rVV10 run on ZrV4Se10 (P-3m1) finished: DOS near E_F (about ±0.4 eV) = 0.703 states/eV per atom, DOS spin polarization near E_F = 64.00 %, largest on-site spin moment = 1.213 μ_B
PET-OMat-S (machine-learned potential) run on Fe6PtNi (P4/mmm), P4/mmm order with 67% unlike pairs finished: volume per atom = 12.3 Å^3/atom
DFT-r2SCAN run on barium strontium tin oxide BaSrSn4O6 (Amm2, no. 38) finished: orientationally averaged effective hole mass (harmonic average) = 0.309 m0
DFT-r2SCAN run on cesium potassium gold antimonide CsK2Au3Sb2 (R-3m, no. 166) finished: strong-absorption edge at α = 10 × 10⁴ cm⁻¹ = 1.862 eV, reflectivity at 589 nm = 41.10 %, n at 589 nm = 4.185, k at 589 nm = 1.240, n at 193 nm = 1.290, k at 193 nm = 1.298
DFT-HSE06 run on MnCu5Al intermetallic (P4/mmm, no. 123) (remark: not the ground state) finished: DOS near E_F (about ±0.4 eV) = 0.283 states/eV per atom, largest on-site spin moment = 4.404 μ_B
DFT-HSE06 run on WTeO6 (P-3) finished: computed E_g = 2.98 eV
SCAN run on tungsten gallium carbide W2GaC (P63/mmc, no. 194) (remark: doubtful: it includes the strain energy of another functional's geometry) finished: heat of formation = 0.17 eV/atom
PET-MAD-S 1.6 (machine-learned potential) run on In3Al2N4As (Imm2, no. 44), -0.8% isotropic strain within the (001) plane finished: volume per atom = 15.2 Å^3/atom
PET-MAD-S 1.6 (machine-learned potential) run on Ga3AlPAs3 (Pmm2, no. 25) finished: volume per atom = 22.2 Å^3/atom
DFT-r2SCAN run on Cs2SnCl4I2 (I4/mmm) finished: Hill shear modulus = 5.92 GPa, Hill-averaged Young's modulus = 15.12 GPa, elastic stiffness c11 = 20.79 GPa, elastic stiffness c12 = 6.92 GPa, elastic stiffness c13 = 8.87 GPa
rVV10 run on C6H3I3 (P212121), at 3 GPa finished: lowest zone-center optical phonon frequency (negative if imaginary) = 30.73 1/cm
DFT-r2SCAN run on sodium calcium tantalum nitride NaCa3Ta4N8 (R-3m, no. 166) finished: DOS near E_F (about ±0.4 eV) = 0.288 states/eV per atom